compound & symmetry & case & method & remark & result \\
\hline
amorphous SiO2 after drying, with 1.4 free OH/nm² and exposed, strained Si centers & - & O atom (bonded to C and Si, and to Si of the surface) of intact adsorbed SiPh(OMe)3, adsorption density 0.69 nm⁻² & r2SCAN+rVV10 & one small patch, and a learned potential made the glass; the surface is metastable, as it has a lower form; at best metastable, as a reacted form is lower & d_O-C 1.48 Å; d_O-Si 1.73 Å; O–Si bond length to the surface 1.83 Å; vertical position with respect to the top non-H surface atom prior to adsorption 0.2 Å \\
GaSb (F-43m) at 6.25% S occupancy of the Sb site (1.1×10²¹ S atoms per cm³) & - & without spin-orbit coupling, r2SCAN+rVV10 cell size and shape kept as before doping, periodically spaced neutral dopants & TASK on r2SCAN geometries & not checked against measurements & rigid-band Fermi level above the CBM of the pristine host at the same electron density 0.700 eV; N(EF) of the undoped host with rigid bands filled to the same electron concentration 5.5e+21 per eV per cm³ \\
non-crystalline In-Zn oxide of metal composition In:Zn = 1:1 & - & In atom (neighbours O at 2.09, 2.14, 2.17, 2.23 and 2.46 Å; H at 1.83 Å; nearest metal Zn at 2.80 Å; 1.83 Å from the defect) at an O vacancy holding two H (charge 0; as two H on metals; the missing O was bonded to 3 In and 1 Zn; nearest metals Zn at 1.9 Å, In at 2.1 Å, In at 2.2 Å, In at 2.8 Å and In at 3.0 Å) & LAK on r2SCAN geometries & such values missed their lab check, which had only other elements; a learned potential made the glass; the sign means little, as η is near 1 & ¹¹⁵In quadrupolar coupling constant C_Q 217 MHz; EFG tensor asymmetry 0.99 \\
isolated Zr adatom at the B-type step (triangular microfacet) on Ru(0001) & - & - & transition-state theory on RPBE with PBEsol's prefactor & the same calculation in r2SCAN+rVV10 missed its lab check on barriers & per-path rate constant for hopping along the foot of the step at 25 °C 1.1e+08 s⁻¹; per-path rate constant for hopping along the foot of the step at 100 °C 7.8e+08 s⁻¹; per-path rate constant for hopping along the foot of the step at 250 °C 7.3e+09 s⁻¹; per-path rate constant for hopping along the foot of the step at 400 °C 2.5e+10 s⁻¹ \\
amorphous In-Ga-Zn oxide (In:Ga:Zn = 1:4:1) & - & In atom (bonded to 6 O; 3.24 Å from the defect) at an O vacancy (charge +2; the missing O was bonded to 1 In and 2 Ga; nearest metals In at 1.8 Å, Ga at 2.2 Å, Ga at 2.5 Å, In at 3.2 Å and Ga at 3.5 Å) & LAK on r2SCAN geometries & such values missed their lab check, which had only other elements; a learned potential made the glass; includes a lasting rearrangement of the glass & ¹¹⁵In quadrupolar coupling constant C_Q -68 MHz \\
fluorinated wurtzite ZnO(10-10), with 11.9 F per nm² & - & ligand transfer F* + Sn(CH3)4 → CH3* + SnF(CH3)3, which hands CH3 to a top Zn atom (originally bonded to 4 F and 1 O), 1.34 nm² cell & RPBE//r2SCAN+rVV10 & not checked against measurements; the surface is metastable, as it has a lower form & energy of the most strongly bound state found relative to the separated reactants 0.70 eV; reaction energy from the most strongly bound state found to the separated products -0.14 eV \\
F/NH-terminated β-Si3N4(0001) (6.0 F/nm², 6.0 NH/nm²) & - & etch step (*N)2SiF2 + Cl(g) → (*N)SiClF2 + *N• (Cl• breaking the Si-N back bond, from the Si side; once the site has reacted with 1 HF; the site also has a dative bond to *NH2), 1.50 nm² surface cell & rev-vdW-DF2//r2SCAN+rVV10 & r2SCAN+rVV10 missed its lab check on barriers; any barrier to the etchant's arrival is left out; semilocal DFT tends to lower or remove radicals' barriers; the saddle covers only a later part of the step; the saddle may be that of another motion; without the halogen atom's spin-orbit coupling & transition-state energy relative to the separated reactants -0.26 eV \\
zincblende GaAs & F-43m & Be-on-Ga substitution (Be_Ga), charge-state-specific ground-state geometry & r²SCAN & - & principal value of the isotropic elastic dipole tensor, P, for q = -1 and EF = E_VBM (positive = expansive) -5.8 eV \\
amorphous Ga2O3 & - & O atom (of a hydroxyl; neighbours Ga at 1.89 Å (which has 4 O), Ga at 2.00 Å (4 O); H at 1.035 Å; 1.03 Å from the defect) at an O vacancy holding two H (charge +2; as one H on metal and a hydroxyl; the missing O was bonded to 3 Ga; nearest metals Ga at 1.8 Å, Ga at 1.8 Å, Ga at 2.3 Å, Ga at 2.9 Å and Ga at 3.3 Å) & r2SCAN ΔSCF & a learned potential made the glass; without the cell's charged background, about 0.2 eV higher per unit of positive charge & oxygen 1s core-level binding energy minus its mean value in the film without defects 0.73 eV \\
amorphous In-Ga oxide (In:Ga = 1:5) & - & mean spectrum of 8 random O atoms, defect-free, quenched sample 5, 1 eV broadening, energy scale calibrated to ZnO's measured peak & r2SCAN with a full core hole & not checked against measurements; a learned potential made the glass & O K-edge XANES peak height (absolute cross section, peak 1 of 2) 1.15 Mb; absolute height of the 2nd of 2 peaks in the oxygen K-edge absorption spectrum 0.86 Mb \\
uncovered GaN(10-10) & - & band of the antisymmetric Ga-N stretch of N bonded to three Ga and Mo (mixed with the Ga-N stretch of N bonded to three Ga and Mo; the 2nd highest in wavenumber of 3 such; one mode per cell) at the reacting site after the step MoO2Cl2 → MoO2Cl* + Cl*, cell area 1.0 nm² & r2SCAN+rVV10 & the product may have lower forms & mean bond distance of the stretching bonds 2.023 Å; Cartesian IFC between the bonded atoms in the bond direction 3.7 eV/Å²; contribution of the assigned motion to the band 68 % \\
Hf–O scission reaction between HF and a water-solvated hafnium silicate cluster (Hf(OSiH3)2(OH)-OSiH3) & - & microsolvated by 3 extra waters, 1 mol/L etchant, metal binds the entering ligand first & ωB97M-V/C-PCM//B3LYP-D4 & this method missed its lab check; includes the metal's uptake of water; the metal may hold too few waters; forms with a further bridge, which can be much lower, were left out & Gibbs free energy of association of the separated reactants into the reactant complex at 25 °C -69.6 kJ mol⁻¹; Gibbs free energy of the first transition state (Hf-F bond formation) relative to the separated reactants at 25 °C -27.1 kJ mol⁻¹; G_rel of the 1st intermediate (intact bond, new metal-bound group other than H2O, T = 25 °C, referenced to separated reactants) -105.4 kJ mol⁻¹; ΔG(separated reactants → TS2) at 25 °C with 3 H transfers in TS2 -67.0 kJ mol⁻¹; ΔG(separated reactants → Int2) at 25 °C, with the bond still intact and a new ligand other than water on the metal -76.8 kJ mol⁻¹; Gibbs energy ΔG of the Hf–O bond-breaking transition state TS3 at 25 °C referenced to infinitely separated reactants -43.3 kJ mol⁻¹ \\